Calculated properties

With r2SCAN meta-GGA, we obtain for YNi₄Au [F4̄3m] a volume-specific absorption cross-section σ_abs/V of a small sphere in H₂O (400–700 nm) of 20 μm²/μm³ and a volume-specific absorption cross-section σ_abs/V of a small sphere in H₂O (700–1350 nm) of 3.6 μm²/μm³.
Calculations on Sc₄AuAl₃ [P4/mmm] with r2SCAN meta-GGA yield a volume-specific absorption cross-section σ_abs/V of a small sphere in H₂O (400–700 nm) of 17 μm²/μm³ and a volume-specific absorption cross-section σ_abs/V of a small sphere in H₂O (700–1350 nm) of 4.6 μm²/μm³.
Calculations on Pt₃Si [I4/mcm] with r2SCAN meta-GGA yield a volume-specific absorption cross-section σ_abs/V of a small sphere in H₂O (400–700 nm) of 12 μm²/μm³ and a volume-specific absorption cross-section σ_abs/V of a small sphere in H₂O (700–1350 nm) of 4.0 μm²/μm³.
With r2SCAN meta-GGA, we obtain for Ti₂MnCu [Fm3̄m] a volume-specific absorption cross-section σ_abs/V of a small sphere in H₂O (400–700 nm) of 11 μm²/μm³ and a volume-specific absorption cross-section σ_abs/V of a small sphere in H₂O (700–1350 nm) of 4.0 μm²/μm³.
Calculations on ScPdGe [Pnma] with r2SCAN meta-GGA yield a volume-specific absorption cross-section σ_abs/V of a small sphere in H₂O (400–700 nm) of 16 μm²/μm³ and a volume-specific absorption cross-section σ_abs/V of a small sphere in H₂O (700–1350 nm) of 5.6 μm²/μm³.
Calculations on Mg₂Co₃Ni [R3̄m] with r2SCAN meta-GGA yield a volume-specific absorption cross-section σ_abs/V of a small sphere in H₂O (400–700 nm) of 19 μm²/μm³ and a volume-specific absorption cross-section σ_abs/V of a small sphere in H₂O (700–1350 nm) of 4.1 μm²/μm³.
Calculations on Rh5CuIn6 [P2/m] with r2SCAN meta-GGA yield a volume-specific absorption cross-section σ_abs/V of a small sphere in H₂O (400–700 nm) of 21 μm²/μm³ and a volume-specific absorption cross-section σ_abs/V of a small sphere in H₂O (700–1350 nm) of 7.3 μm²/μm³.
With r2SCAN meta-GGA, we obtain for MgPt7Sb2 [I4/mmm] a volume-specific absorption cross-section σ_abs/V of a small sphere in H₂O (400–700 nm) of 14 μm²/μm³ and a volume-specific absorption cross-section σ_abs/V of a small sphere in H₂O (700–1350 nm) of 4.3 μm²/μm³.